Simulation summary

With GGA-PBEsol, we obtain for TiTaAl₄ [Amm2] a lattice parameter a of 3.969 Å, a cell length b of 3.898 Å, a c of 12.14 Å, a calculated density of 5.952 g/cm³, an average nearest-neighbor distance ⟨d_NN⟩ of 2.708 Å and a minimum nearest-neighbour distance of 2.696 Å.

Calculations on neutral antisite gallium on the arsenic sublattice (next to 3 Ga and 1 In) in InGa₂SbAs₂ [P3m1] (24-atom supercell) with GGA-PBEsol yield an electronic density of states near the Fermi level (within about 0.4 eV) of 0.235 states/eV per atom.

Calculations on CuAu-type NiPt with GGA-PBEsol yield a product of resistivity and electron mean free path, averaged over directions of 4.772 10⁻¹⁶ Ω m², an ab-plane ρ × λ of 4.756 10⁻¹⁶ Ω m² and a (ρλ)_c of 4.805 10⁻¹⁶ Ω m².

Calculations on ordered Sc₀.₅In₀.₅N [Cm] with GGA-PBEsol yield a lattice parameter a of 14.10 Å, a cell length b of 3.234 Å, a c of 6.441 Å, a calculated density of 6.544 g/cm³, an average nearest-neighbor distance ⟨d_NN⟩ of 2.246 Å and a conventional unit-cell parameter β of 103.2 degrees.

Calculations on Li₂GeSe₃ [Cc] with GGA-PBEsol (remark: doubtful: it includes the strain energy of another functional's geometry) yield an enthalpy of formation of -0.7 eV atom⁻¹.

With SevenNet-0 (machine-learned potential), we obtain for ordered Hf₀.₅Zr₀.₅N [P4/mmm] (remark: without LO-TO splitting) a top zone-centre optical mode of 370 cm^-1.

Calculations on GeSb₂Te₄ [R3m] with r²SCAN+rVV10 yield a lattice parameter a of 4.245 Å, a c of 42.06 Å, a calculated density of 6.272 g/cm³, an average nearest-neighbor distance ⟨d_NN⟩ of 2.968 Å and an avg. interlayer spacing of 14.02 Å. In experiments on GeSb2Te4 (stable, layered, R-3m), the density is 6.467 g/cm³ (calculated from lattice parameters).

With r²SCAN+D3(BJ), we obtain for LaGaO₃ [Imma] an enthalpy of formation of -3.0 eV atom⁻¹.

With rSCAN, we obtain for the (110) surface plane of cubic AlSb (d_slab = 15.4 Å) (remark: doubtful: it includes the strain energy of another functional's geometry) a specific surface energy of 0.6 J m-2.

With GGA-PBEsol, we obtain for the (110) surface plane of antifluorite Mg₂Sn (d_slab = 7.1 Å) an average nearest-neighbor distance ⟨d_NN⟩ of 2.891 Å, a slab thickness d between the centres of the outermost atoms of 5.190 Å and a minimum nearest-neighbour distance of 2.855 Å.

Calculations on ordered Al₁.₅Ga₀.₅SbBi [C2] with PET-OMat-S+D3(BJ) (machine-learned potential) yield an arithmetic mean of the Voigt and Reuss shear moduli of 26.78 GPa, an E_VRH of 67.51 GPa, a highest Γ-point phonon frequency of the simulation cell of 322.5 cm^-1 and an excess enthalpy over a mechanical mixture of I4̄2d Ga₂SbBi and I4̄2d Al₂SbBi of 3.083 meV atom⁻¹.

Calculations on a two-dimensional (2D) nanosheet of W₂MoS₆ [Cm] (1L nanosheet) with MACE-MPA-0+D3(BJ) (machine-learned potential) yield an enthalpy of formation of -0.9 eV atom⁻¹.